{"formula": "MS2-LiB", "sg": "P63/mmc", "case": "(0001) surface, slab: large", "xc": "r²SCAN", "adsorption energy of H by r2SCAN [eV]": 0.16, "adsorption energy of CH3 by r2SCAN [eV]": 0.89, "adsorption energy of H less that of CH3 by r2SCAN [eV]": -0.73}
{"formula": "Zr3Sn2N2(0001) surface", "sg": "R-3m", "case": "slab: large", "xc": "r²SCAN", "adsorption energy of H by r2SCAN [eV]": 0.01}